First-principles data

a-In-Zn-O (cation ratio In:Zn = 1:5), H on metal at interstitial H (charge -1) / HSE06 on r2SCAN geometries (remark: such values missed their lab check, which had only other elements; a learned potential made the glass; some sites aren't minima in HSE06; some sites include a lasting rearrangement of the glass; most sites probably have a lower form) / mean magnitude of the nuclear quadrupole coupling constant C_Q of ²H over the 6 sites bonded to 3 Zn: 0.057 MHz
amorphous In-Ga-Zn-O (In:Ga:Zn = 1:1:2), hydroxyl's H at interstitial H (charge +1) / r2SCAN meta-GGA (remark: such values missed their lab check, which had only other elements; a learned potential made the glass; some sites include a lasting rearrangement of the glass) / mean magnitude of the ²H quadrupolar coupling constant C_Q over 34 sites: 0.237 MHz / min abs(C_Q) for ²H over 34 sites: 0.148 MHz / ²H C_Q magnitude (max. of 34 sites): 0.307 MHz / ²H NQCC (C_Q) magnitude scatter (1σ, N = 34 sites): 0.048 MHz / ²H quadrupole coupling e²qQ/h (C_Q), average magnitude over the 7 sites with the H-bearing O bonded to 2 In and 1 Zn: 0.248 MHz
amorphous In-Ga-Zn-O (In:Ga:Zn = 1:3:2), H on metal at an O vacancy holding one H (charge +1) / HSE06 on r2SCAN geometries (remark: such values missed their lab check, which had only other elements; a learned potential made the glass; some sites include a lasting rearrangement of the glass) / mean magnitude of the ²H quadrupolar coupling constant C_Q over 24 sites: 0.065 MHz / min abs(C_Q) for ²H over 24 sites: 0.033 MHz / ²H C_Q magnitude (max. of 24 sites): 0.091 MHz / ²H NQCC (C_Q) magnitude scatter (1σ, N = 24 sites): 0.015 MHz / mean magnitude of the nuclear quadrupole coupling constant C_Q of ²H over the 6 sites bonded to 2 Ga: 0.074 MHz / average absolute quadrupolar coupling constant C_Q of H-2, 6 sites bonded to 1 Ga and 1 Zn: 0.078 MHz
amorphous In-Ga-Zn-O (In:Ga:Zn = 1:4:1), H on metal at an O vacancy holding one H (charge -1; with two electrons trapped on metals) / r2SCAN meta-GGA (remark: such values missed their lab check, which had only other elements; a learned potential made the glass; some sites may ionize in a larger cell; some sites include a lasting rearrangement of the glass; most sites are probably less stable than at charge +1) / average absolute quadrupolar coupling constant C_Q of H-2, 5 sites bonded to 1 Ga and 1 Zn: 0.069 MHz
a-InGaZnO4 (low density, 5.24 g/cc), hydroxyl's H at interstitial H (charge -1; with two electrons trapped on metals) / HSE06 on r2SCAN geometries (remark: such values missed their lab check, which had only other elements; a learned potential made the glass; some sites may ionize in a larger cell; some sites aren't minima in HSE06; most sites include a lasting rearrangement of the glass; most sites are probably less stable than at charge +1) / ²H quadrupole coupling e²qQ/h (C_Q), average magnitude over the 7 sites with the H-bearing O bonded to 1 In and 1 Zn: 0.291 MHz / ²H quadrupole coupling e²qQ/h (C_Q), average magnitude over the 4 sites with the H-bearing O bonded to 1 In and 2 Zn: 0.277 MHz
amorphous In-Ga-Zn-O (In:Ga:Zn = 2:1:3), H on metal at interstitial H (charge -1) / HSE06 on r2SCAN geometries (remark: such values missed their lab check, which had only other elements; a learned potential made the glass; some sites aren't minima in HSE06; some sites include a lasting rearrangement of the glass; most sites probably have a lower form) / average absolute quadrupolar coupling constant C_Q of H-2, 3 sites bonded to 1 In and 1 Ga: 0.068 MHz / average absolute quadrupolar coupling constant C_Q of H-2, 5 sites bonded to 1 In and 1 Zn: 0.070 MHz / mean magnitude of the nuclear quadrupole coupling constant C_Q of ²H over the 7 sites bonded to 2 Zn: 0.063 MHz / mean magnitude of the nuclear quadrupole coupling constant C_Q of ²H over the 3 sites bonded to 3 Zn: 0.063 MHz
a-In-Zn-O (cation ratio In:Zn = 1:1), hydroxyl's H at interstitial H (charge -1; with two electrons trapped on metals) / r2SCAN meta-GGA (remark: such values missed their lab check, which had only other elements; a learned potential made the glass; most sites may ionize in a larger cell; some sites aren't minima in HSE06; most sites include a lasting rearrangement of the glass; most sites are probably less stable than at charge +1) / average of abs(C_Q) for hydrogen-2 over the 7 sites where the O it is bound to is bonded to 3 In: 0.244 MHz / ²H quadrupole coupling e²qQ/h (C_Q), average magnitude over the 3 sites with the H-bearing O bonded to 1 In and 2 Zn: 0.249 MHz / average of abs(C_Q) for hydrogen-2 over the 4 sites where the O it is bound to is bonded to 3 Zn: 0.234 MHz
amorphous Ga-Zn oxide (Ga:Zn = 1:1), H on metal at an O vacancy holding one H (charge -1; with two electrons trapped on metals) / LAK on r2SCAN geometries (remark: such values missed their lab check, which had only other elements; a learned potential made the glass; some sites may ionize in a larger cell; some sites aren't minima in HSE06; some sites include a lasting rearrangement of the glass) / mean magnitude of the ²H quadrupolar coupling constant C_Q over 27 sites: 0.073 MHz / min abs(C_Q) for ²H over 27 sites: 0.046 MHz / ²H C_Q magnitude (max. of 27 sites): 0.093 MHz / ²H NQCC (C_Q) magnitude scatter (1σ, N = 27 sites): 0.012 MHz / mean magnitude of the nuclear quadrupole coupling constant C_Q of ²H over the 3 sites bonded to 1 Ga: 0.081 MHz / mean magnitude of the nuclear quadrupole coupling constant C_Q of ²H over the 4 sites bonded to 2 Ga: 0.084 MHz
amorphous Ga-Zn oxide (Ga:Zn = 2:1), H on metal at an O vacancy holding two H (charge +2) / HSE06 on r2SCAN geometries (remark: such values missed their lab check, which had only other elements; a learned potential made the glass; some sites include a lasting rearrangement of the glass) / mean magnitude of the ²H quadrupolar coupling constant C_Q over 8 sites: 0.076 MHz / min abs(C_Q) for ²H over 8 sites: 0.060 MHz / ²H C_Q magnitude (max. of 8 sites): 0.095 MHz / ²H NQCC (C_Q) magnitude scatter (1σ, N = 8 sites): 0.012 MHz / mean magnitude of the nuclear quadrupole coupling constant C_Q of ²H over the 4 sites bonded to 2 Ga: 0.070 MHz / average absolute quadrupolar coupling constant C_Q of H-2, 4 sites bonded to 1 Ga and 1 Zn: 0.083 MHz
a-Ga-Zn-O (cation ratio Ga:Zn = 5:1), hydroxyl's H at interstitial H (charge +1) / HSE06 on r2SCAN geometries (remark: such values missed their lab check, which had only other elements; a learned potential made the glass; some sites include a lasting rearrangement of the glass) / mean magnitude of the ²H quadrupolar coupling constant C_Q over 33 sites: 0.234 MHz / min abs(C_Q) for ²H over 33 sites: 0.110 MHz / ²H C_Q magnitude (max. of 33 sites): 0.295 MHz / ²H NQCC (C_Q) magnitude scatter (1σ, N = 33 sites): 0.050 MHz / average of abs(C_Q) for hydrogen-2 over the 24 sites where the O it is bound to is bonded to 2 Ga: 0.231 MHz / ²H quadrupole coupling e²qQ/h (C_Q), average magnitude over the 3 sites with the H-bearing O bonded to 2 Ga and 1 Zn: 0.275 MHz